Calculated properties

Compound & System & Theory & Remark & Energy of the initial state relative to the neutral site alone and an isolated H atom [eV] & Relative energy of the transition state, referenced to the neutral site plus a free H atom [eV] & E$_{fin}$ relative to the isolated neutral site and a free H atom [eV] \\
\hline
O vacancy in the vicinity of the a-SiO$_2$/a-HfO$_2$ interface (model no. 2) & 5.3 Å into the amorphous SiO2 from interface 1, total charge 0, reaction: Si-Si + a free H atom → Si• + H-Si, or a bridge of H & RPBE & one path at one site in one model; not checked against measurements & 0.19 & 0.30 & -1.41 \\
O vacancy near the interface of SiO$_2$ on the polar faces of GaN & 1.1 Å into the amorphous SiO2 from interface 2, the N face, (000-1), of GaN against SiO2, total charge 0, reaction: Si-Si + a free H atom → Si• + H-Si, or a bridge of H & DFT-r2SCAN & one path at one site in one model; not checked against measurements & -0.08 & 0.40 & -1.27 \\